Computed values

| Formula | Space group | System | Theory | Remark | A_iso(²⁹Si) [MHz] | Anisotropic ²⁹Si hyperfine constant b (A∥ = a + 2b) [MHz] |
|---|---|---|---|---|---|---|
| diamond cubic Si | Fd-3m, no. 227 | interstitial scandium atom, charge +2, spin 1/2, about C3v symmetry, nucleus: Si with 4 Si at 2.35 to 2.47 Å and 1 Sc at 2.77 Å, 2.77 Å from the atom with the most spin, mean of 3 alike | HSE06 | the isotropic part lacks core polarization | 6.77 | -1.09 |
| 4H-SiC | P63mc, no. 186 | carbon–silicon divacancy, 4H polytype, charge +1, spin 3/2, on the hexagonal site of C and the hexagonal site of Si, about C3v symmetry, nucleus: Si with 3 C at 1.86 to 1.87 Å, 3.27 Å from the atom with the most spin, mean of 3 alike | HSE06 | a state with opposed spins is lower; not HSE06's ground state; the isotropic part lacks core polarization | -1.15 | -0.37 |